{"compound": "Si2Te3", "space_group": "P1", "system": "temperature: 600, bands: hse06, carriers: electrons, doping: 19", "method": "strained cells' stresses (r²SCAN+rVV10)", "input longitudinal modulus for the AMSET calculation [GPa]": 26}
{"compound": "Na2AgBi", "space_group": "Cmcm, No. 63", "system": "temperature: 600, bands: hse06, carriers: electrons, doping: 19", "method": "strained cells' stresses (r²SCAN+rVV10)", "input longitudinal modulus for the AMSET calculation [GPa]": 46}
{"compound": "Be3As2", "space_group": "Ia-3", "system": "temperature: 900, bands: hse06, carriers: holes, doping: 19", "method": "strained cells' stresses (r²SCAN)", "input longitudinal modulus for the AMSET calculation [GPa]": 170}
{"compound": "TlGa3O6", "space_group": "Cm, No. 8", "system": "temperature: 300, carriers: electrons, doping: 19", "method": "DFT-r2SCAN", "input longitudinal modulus for the AMSET calculation [GPa]": 214}
{"compound": "HgInAlTe4", "space_group": "I-4, No. 82", "system": "temperature: 600, bands: hse06, carriers: holes, doping: 19", "method": "strained cells' stresses (r²SCAN+rVV10)", "input longitudinal modulus for the AMSET calculation [GPa]": 51}
{"compound": "CuAu2TaTe4", "space_group": "P31", "method": "strained cells' stresses (r²SCAN)", "input longitudinal modulus for the AMSET calculation [GPa]": 56}
{"compound": "InSbSi2Te6", "space_group": "R3, No. 146", "system": "temperature: 600, bands: hse06, carriers: electrons, doping: 19", "method": "strained cells' stresses (r²SCAN+rVV10)", "input longitudinal modulus for the AMSET calculation [GPa]": 45}
{"compound": "GaPSe4", "space_group": "P-42c, No. 112", "method": "strained cells' stresses (r²SCAN+rVV10)", "input longitudinal modulus for the AMSET calculation [GPa]": 35}